Simulation summary

VFeP (space group P63/mmc) | DFT (r2SCAN) | lowest optical phonon at the zone centre (negative if imaginary) -148.8 cm⁻¹